formula	space group	method	HSE06 direct–fundamental gap difference including SOC [eV]	HSE06 band gap reduction due to spin-orbit coupling [eV]
orthorhombic AgTaS3	No. 63	HSE06 with spin-orbit coupling	0.42	-0.02
monoclinic Bi4MgS7	No. 8	HSE06 with spin-orbit coupling	0.00	0.85
rhombohedral B14As3P11	No. 160	HSE06 with spin-orbit coupling	2.08	0.07
monoclinic PdS2	No. 14	HSE06 with spin-orbit coupling	0.44	0.00
monoclinic GaAlO3	-	HSE06 with spin-orbit coupling	0.06	0.00
cubic Y3BiO6	No. 206	HSE06 with spin-orbit coupling	0.00	0.29
tetragonal GaBAs2	No. 122	HSE06 with spin-orbit coupling	0.14	0.11
tetragonal Cu2MgSiTe4	No. 82	HSE06 with spin-orbit coupling	0.17	0.22